Relaxed structures from a DFT study of COH adsorbed on Al-terminated Ni2Al3(10-11)

They can include metastable forms and reference structures, such as a clean host or a free molecule. Learned potentials proposed many of the starting structures, and made any amorphous part.

A slab (Al60CHNi30O), relaxed in rev-vdW-DF2 with the first 50 atoms held:
93
Lattice="11.7163 0 0 -5.5533 10.3166 0 0 0 25" pbc="T T F"
Al 5.361 1.13 6
Al 1.908 3.193 6
Al -1.546 5.256 6
Al 6.716 7.32 6
Al 3.262 9.383 6
Al 2.685 0.572 6.107
Al 8.154 1.882 6.054
Al -0.769 2.635 6.107
Al 4.7 3.946 6.054
Al 7.493 4.698 6.107
Al 1.246 6.009 6.054
Al 4.039 6.762 6.107
Al -2.208 8.072 6.054
Al 0.585 8.825 6.107
Al 6.055 10.136 6.054
Ni 9.837 0.777 7.418
Ni 6.383 2.841 7.418
Ni 2.929 4.904 7.418
Ni -0.524 6.967 7.418
Ni -3.978 9.031 7.418
Ni 7.162 0.221 7.528
Ni 3.708 2.284 7.528
Ni 0.254 4.348 7.528
Ni -3.2 6.411 7.528
Ni 5.063 8.474 7.528
Al 2.598 0.427 8.839
Al -0.856 2.49 8.839
Al 7.407 4.553 8.839
Al 3.953 6.617 8.839
Al 0.499 8.68 8.839
Al 5.391 1.179 8.892
Al 8.184 1.932 8.946
Al 1.937 3.243 8.892
Al 4.73 3.995 8.946
Al -1.517 5.306 8.892
Al 1.276 6.059 8.946
Al 6.746 7.369 8.892
Al -2.178 8.122 8.946
Al 3.292 9.433 8.892
Al 6.085 10.185 8.946
Ni 7.074 0.074 10.257
Ni 3.62 2.138 10.257
Ni 0.166 4.201 10.257
Ni -3.287 6.264 10.257
Ni 4.975 8.328 10.257
Ni 0.945 1.582 10.366
Ni 9.207 3.645 10.366
Ni 5.753 5.708 10.366
Ni 2.299 7.771 10.366
Ni -1.155 9.835 10.366
Al 8.1 1.794 11.649
Al 4.656 3.859 11.642
Al 1.194 5.919 11.64
Al -2.261 7.985 11.639
Al 6.001 10.054 11.641
Al 2.605 0.446 11.709
Al -0.836 2.514 11.713
Al 7.415 4.58 11.712
Al 3.968 6.632 11.712
Al 0.521 8.719 11.731
Al 5.415 1.213 11.79
Al 1.965 3.28 11.767
Al -1.496 5.343 11.766
Al 6.766 7.409 11.768
Al 3.311 9.471 11.783
Ni 9.896 0.872 13.231
Ni 0.855 1.392 13.201
Ni 6.44 2.932 13.239
Ni 9.1 3.465 13.21
Ni 5.625 5.537 13.208
Ni 2.181 7.581 13.163
Ni -1.271 9.638 13.17
Ni 2.998 4.966 13.271
Ni -0.489 7.027 13.277
Ni -3.956 9.12 13.272
Al 8.024 1.658 14.438
Al 4.569 3.637 14.434
Al 1.106 5.734 14.423
Al -2.391 7.805 14.419
Al 5.852 9.885 14.435
Al 2.763 0.616 14.478
Al 5.425 1.056 14.502
Al -0.725 2.673 14.477
Al 1.913 3.161 14.47
Al 7.512 4.763 14.472
Al -1.559 5.225 14.482
Al 4.031 6.847 14.488
Al 6.674 7.314 14.47
Al 0.571 8.799 14.492
Al 3.177 9.404 14.49
C 7.075 0.062 15.42
O 7.1 0.288 16.859
H 1.967 9.837 17.287

A slab (Al60CHNi30O), relaxed in rev-vdW-DF2 with the first 50 atoms held:
93
Lattice="11.7163 0 0 -5.5533 10.3166 0 0 0 25" pbc="T T F"
Al 5.361 1.13 6
Al 1.908 3.193 6
Al -1.546 5.256 6
Al 6.716 7.32 6
Al 3.262 9.383 6
Al 2.685 0.572 6.107
Al 8.154 1.882 6.054
Al -0.769 2.635 6.107
Al 4.7 3.946 6.054
Al 7.493 4.698 6.107
Al 1.246 6.009 6.054
Al 4.039 6.762 6.107
Al -2.208 8.072 6.054
Al 0.585 8.825 6.107
Al 6.055 10.136 6.054
Ni 9.837 0.777 7.418
Ni 6.383 2.841 7.418
Ni 2.929 4.904 7.418
Ni -0.524 6.967 7.418
Ni -3.978 9.031 7.418
Ni 7.162 0.221 7.528
Ni 3.708 2.284 7.528
Ni 0.254 4.348 7.528
Ni -3.2 6.411 7.528
Ni 5.063 8.474 7.528
Al 2.598 0.427 8.839
Al -0.856 2.49 8.839
Al 7.407 4.553 8.839
Al 3.953 6.617 8.839
Al 0.499 8.68 8.839
Al 5.391 1.179 8.892
Al 8.184 1.932 8.946
Al 1.937 3.243 8.892
Al 4.73 3.995 8.946
Al -1.517 5.306 8.892
Al 1.276 6.059 8.946
Al 6.746 7.369 8.892
Al -2.178 8.122 8.946
Al 3.292 9.433 8.892
Al 6.085 10.185 8.946
Ni 7.074 0.074 10.257
Ni 3.62 2.138 10.257
Ni 0.166 4.201 10.257
Ni -3.287 6.264 10.257
Ni 4.975 8.328 10.257
Ni 0.945 1.582 10.366
Ni 9.207 3.645 10.366
Ni 5.753 5.708 10.366
Ni 2.299 7.771 10.366
Ni -1.155 9.835 10.366
Al 8.104 1.792 11.639
Al 4.657 3.867 11.64
Al -2.255 7.996 11.64
Al 5.998 10.047 11.639
Al 2.611 0.446 11.713
Al 1.984 3.295 11.731
Al 7.418 4.572 11.712
Al -1.495 5.368 11.741
Al 1.193 5.923 11.664
Al 3.974 6.641 11.713
Al 0.507 8.707 11.71
Al 5.412 1.217 11.773
Al -0.821 2.55 11.762
Al 6.77 7.405 11.772
Al 3.31 9.466 11.771
Ni 0.808 1.382 13.174
Ni 9.097 3.431 13.182
Ni 2.985 5.014 13.245
Ni 5.668 5.515 13.203
Ni 2.193 7.594 13.208
Ni -1.286 9.667 13.207
Ni 9.868 0.83 13.287
Ni 6.403 2.933 13.272
Ni -0.454 7.067 13.251
Ni -3.907 9.091 13.27
Al 7.953 1.601 14.421
Al 1.777 3.226 14.37
Al 4.483 3.69 14.425
Al -1.443 5.152 14.389
Al -2.337 7.75 14.42
Al 5.909 9.836 14.423
Al 2.671 0.662 14.487
Al 5.302 1.134 14.479
Al 7.582 4.74 14.482
Al 1.157 5.861 14.544
Al 4.099 6.808 14.478
Al 6.738 7.275 14.479
Al 0.603 8.909 14.468
Al 3.246 9.346 14.492
Al -0.825 2.54 14.603
C 0.171 4.18 15.249
O 0.65 5.129 16.397
H 1.367 4.677 16.891

A slab (Al60CHNi30O), relaxed in rev-vdW-DF2 with the first 50 atoms held:
93
Lattice="11.7163 0 0 -5.5533 10.3166 0 0 0 25" pbc="T T F"
Al 5.361 1.13 6
Al 1.908 3.193 6
Al -1.546 5.256 6
Al 6.716 7.32 6
Al 3.262 9.383 6
Al 2.685 0.572 6.107
Al 8.154 1.882 6.054
Al -0.769 2.635 6.107
Al 4.7 3.946 6.054
Al 7.493 4.698 6.107
Al 1.246 6.009 6.054
Al 4.039 6.762 6.107
Al -2.208 8.072 6.054
Al 0.585 8.825 6.107
Al 6.055 10.136 6.054
Ni 9.837 0.777 7.418
Ni 6.383 2.841 7.418
Ni 2.929 4.904 7.418
Ni -0.524 6.967 7.418
Ni -3.978 9.031 7.418
Ni 7.162 0.221 7.528
Ni 3.708 2.284 7.528
Ni 0.254 4.348 7.528
Ni -3.2 6.411 7.528
Ni 5.063 8.474 7.528
Al 2.598 0.427 8.839
Al -0.856 2.49 8.839
Al 7.407 4.553 8.839
Al 3.953 6.617 8.839
Al 0.499 8.68 8.839
Al 5.391 1.179 8.892
Al 8.184 1.932 8.946
Al 1.937 3.243 8.892
Al 4.73 3.995 8.946
Al -1.517 5.306 8.892
Al 1.276 6.059 8.946
Al 6.746 7.369 8.892
Al -2.178 8.122 8.946
Al 3.292 9.433 8.892
Al 6.085 10.185 8.946
Ni 7.074 0.074 10.257
Ni 3.62 2.138 10.257
Ni 0.166 4.201 10.257
Ni -3.287 6.264 10.257
Ni 4.975 8.328 10.257
Ni 0.945 1.582 10.366
Ni 9.207 3.645 10.366
Ni 5.753 5.708 10.366
Ni 2.299 7.771 10.366
Ni -1.155 9.835 10.366
Al 8.108 1.796 11.641
Al 4.649 3.857 11.639
Al 1.193 5.92 11.64
Al -2.263 7.992 11.641
Al 6.002 10.046 11.649
Al 2.617 0.447 11.712
Al -0.844 2.519 11.713
Al 7.42 4.568 11.709
Al 3.976 6.654 11.73
Al 0.505 8.701 11.711
Al 5.417 1.216 11.768
Al 1.96 3.279 11.766
Al -1.497 5.348 11.767
Al 6.764 7.406 11.79
Al 3.316 9.468 11.783
Ni 9.892 0.874 13.231
Ni 0.837 1.402 13.21
Ni 9.082 3.476 13.201
Ni 5.635 5.513 13.17
Ni 2.188 7.577 13.163
Ni -3.924 9.123 13.239
Ni -1.245 9.64 13.208
Ni 6.452 2.903 13.272
Ni 2.965 4.963 13.277
Ni -0.502 7.057 13.272
Al 8.029 1.584 14.435
Al 4.552 3.658 14.419
Al 1.072 5.755 14.423
Al -2.417 7.81 14.433
Al 5.919 9.914 14.438
Al 2.732 0.618 14.472
Al 5.376 1.091 14.47
Al -0.757 2.691 14.478
Al 1.885 3.167 14.482
Al 7.496 4.788 14.477
Al -1.577 5.245 14.469
Al 4.024 6.737 14.491
Al 6.621 7.341 14.502
Al 0.664 8.858 14.487
Al 3.32 9.319 14.491
C 4.963 8.324 15.421
O 5.149 8.451 16.86
H 4.273 8.453 17.288
